DFT results

1. cubic strontium disilicide, (001) surface plane, slab thickness = 4.9 Å: LAK WF 3.38 eV
2. ordered Cd₀.₇₅Zn₀.₂₅Te₀.₅Se₀.₅ (Cmm2, #35): Stillinger-Weber (force field) volume 29.3 Å³ per atom